{"compound": "BiZnPd₁₄", "space_group": "P4/mmm", "method": "r²SCAN", "real part of the relative permittivity at 633 nm": -13, "imaginary part of the relative permittivity at 633 nm": 20}